First-principles data

Compound, System, Theory, Remark, ΔG of reaction (25 °C) [kJ/mol]
the aqueous reaction HF + SiF3(OSi(OSiH3)3) → SiF4 + Si(OH)(OSiH3)3, "undissociated molecules at 1 mol/L in pure water, no explicit solvent", r2SCAN-D4/SMD//B3LYP-D4, checked against only a few measurements; the continuum hydrates HF too weakly, -19.6